DFT results

| compound | space group | case | functional | remark | result | observed |
|---|---|---|---|---|---|---|
| CsLiSeO4(110) | F-43m, #216 | slab thickness = 14.4 Å | DFT-HSE06 | - | surface energy per unit area 0.27 J/m² | - |
| tavorite LiFeSO4F | P-1 | - | DFT-HSE06 | - | calculated energy gap between occupied and unoccupied states 4.142 eV; largest atomic spin magnetic moment 3.586 Bohr magnetons | - |
| Ag-Al compound Ag5Al | P-62m, #189 | (10-10) slab, slab thickness = 12.8 Å | HSEsol | - | calculated band-gap energy 0.00 eV | - |
| ordered LaZn2In0.5Ga1.5 | P-4m2, #115 | point defect Zn_i^0, 30 atoms/cell | DFT-PBEsol | - | DOS near EF (about ±0.4 eV) 0.276 states/eV per atom | - |
| calcium lanthanum selenide (CaLaSe2) | I41/amd, #141 | (001) slab, slab thickness = 17.8 Å | DFT-PBEsol | - | surface energy per unit area 0.50 J/m² | - |
| Pd-In compound Pd2In3 | P-3m1, #164 | point defect Sn_Pd, site fraction 1/12 | DFT-r2SCAN | doubtful | DOS near EF (about ±0.4 eV) 0.239 states/eV per atom | - |
| ScAuZnAl | - | (110) film, about 9 Å thick, with Cd for the outermost Zn | DFT-PBEsol | - | WF 4.22 eV | - |
| Y2TeS | P63/mmc | N substituting for S, 1 in 8 | DFT-HSE06 | - | energy of substitution 1.59 eV | - |
| TaW3SSe7 | Pm, #6 | point defect Vac_Se^0 (site 2 of 7), 24 atoms/cell | DFT-r2SCAN | - | DOS near EF (about ±0.4 eV) 0.194 states/eV per atom | - |
| Co2FeSi | Fm-3m | Rh substituting for Si, 1 in 8 | DFT-PBEsol | - | energy of substitution 1.26 eV | - |
| Pd-Ag-Au-In compound Pd3AgAu4In4 | P3m1, #156 | - | SevenNet-0 (machine-learned potential) | - | formation energy per atom -0.26 eV per atom | - |
| Fe2C | Pbcm | (010) surface, 4.9 Å film | DFT-HSE06 | doubtful: it includes the strain energy of another functional's geometry | surface energy per unit area 2.41 J/m² | - |
| magnesium selenide | P42/mnm, #136 | point defect P_Se, site fraction 1/16 | DFT-HSE06 | - | calculated largest gap near EF 1.782 eV; calculated energy gap between occupied and unoccupied states 1.531 eV; total magnetization of the cell 1 Bohr magnetons; largest atomic spin magnetic moment 0.493 Bohr magnetons | undoped MgSe (zinc blende, F-43m): band gap = 4.05 eV (300 K) |
| ordered Cd0.5Zn0.5O(010) | Pna21, #33 | slab thickness = 3.4 Å | HLE16 | - | ionization energy 7.48 eV | - |
| 4H-germanium carbide | P63mc, #186 | point defect Vac_Ge^0 (site 2 of 2), 32-atom host supercell, C-rich regime | DFT-PBEsol | - | formation energy 7.14 eV | - |
| La-Rh-Co compound La6RhCo2 | P-31m, #162 | (11-20) slab, slab thickness = 7.0 Å | DFT-r2SCAN | - | DOS near EF (about ±0.2 eV) 1.095 states/eV per atom | - |
| BeCd4Te5 | Imm2 | (100) surface, 6.7 Å film | SevenNet-l3i5 (machine-learned potential) | - | surface energy per unit area 0.19 J/m² | - |
| niobium vanadium oxide (NbV3O10) | Pm, #6 | - | SOGGA | doubtful: it includes the strain energy of another functional's geometry | formation energy per atom -2.36 eV per atom | - |
| GaAl2PSb2(010) | Cm, #8 | slab thickness = 6.3 Å | DFT-HSE06 | - | mean nearest-neighbour distance 2.454 Å; film thickness (nucleus to nucleus) 4.811 Å; shortest interatomic distance d_min 2.320 Å | - |
| vanadium aluminum carbide(11-20) | R3m, #160 | slab thickness = 8.6 Å | r2SCAN+D3(BJ)-ATM | - | DOS near EF (about ±0.2 eV) 0.613 states/eV per atom | - |
| lithium lanthanum iron oxide (LiLa2FeO6) | R-3, #148 | point defect Bi_Fe, site fraction 1/4 | r2SCAN0 | not the ground state | calculated largest gap near EF 3.280 eV; calculated energy gap between occupied and unoccupied states 3.280 eV; total magnetization of the cell 9 Bohr magnetons; largest atomic spin magnetic moment 2.873 Bohr magnetons | - |
| ordered Mo2.5W0.5Ir2Ni | Cm, #8 | - | DFT-r2SCAN | - | formation energy per atom -0.04 eV per atom | - |
| BaMg2S3 | Immm | Se substituting for S (6-fold site), 1 in 27 | DFT-PBEsol | - | calculated largest gap near EF 1.795 eV; calculated energy gap between occupied and unoccupied states 1.795 eV | - |
| Ga6Al2N7P | P3m1, #156 | point defect Vac_Ga^0 (site 4 of 6), 48 atoms/cell | DFT-PBEsol | - | DOS near EF (about ±0.4 eV) 0.135 states/eV per atom | - |
| SrRh2SiGe | Cmme | - | PBEsol+DMFT | - | largest screened d-shell local moment in the paramagnetic phase 0.051 Bohr magnetons; largest unscreened (instantaneous) d-shell local moment 1.135 Bohr magnetons | - |
| cesium copper antimonide (Cs5CuSb2) | R-3m, #166 | (10-10) slab, slab thickness = 9.2 Å | MACE-MPA-0+D3(BJ) (machine-learned potential) | - | surface energy per unit area 0.27 J/m² | - |
| Nb-Ir-Rh compound Nb2IrRh | P4/mmm, #123 | - | SevenNet-l3i5 (machine-learned potential) | - | VRH shear modulus G 50.43 GPa; Young's modulus (Voigt–Reuss–Hill average) 141.6 GPa; elastic constant C11 286.9 GPa; elastic constant C12 216.6 GPa; elastic constant C13 227.0 GPa; elastic constant C33 311.4 GPa | - |
| CrTi2MoN4 | P3m1 | - | DFT-PBEsol | - | elastic constant C44 215.4 GPa; Voigt-Reuss-Hill Poisson ratio ν_VRH 0.238; longitudinal wave velocity of the polycrystalline aggregate 9.410 km s⁻¹; transverse sound velocity vt of the polycrystalline aggregate 5.517 km s⁻¹; Debye temperature from elastic wave velocities 870.9 K | - |
| Mg-Pt-Ag compound Mg6Pt2Ag | P-3m1, #164 | (10-10) slab, slab thickness = 4.0 Å | WC | doubtful | DOS near EF (about ±0.2 eV) 0.374 states/eV per atom | - |
| Rh-Pt compound Rh5Pt2 | I4/mmm, #139 | (001) slab, slab thickness = 13.4 Å | DFT-HSE06 | - | DOS near EF (about ±0.2 eV) 0.870 states/eV per atom | - |
| InClBr2 | C2, #5 | nanosheet, number of layers: 2 | HSE06+D3 | - | mean nearest-neighbour distance 2.612 Å; thickness d from the bottommost to the topmost atom 9.638 Å; mean interlayer spacing ⟨d⟩ 6.473 Å | - |
| ordered Hg0.25Zn0.75S0.5Se0.5 | P3m1, #156 | point defect Se_S^0 (site 2 of 4), 48 atoms/cell | DFT-HSE06 | - | calculated largest gap near EF 1.108 eV; calculated energy gap between occupied and unoccupied states 1.108 eV | - |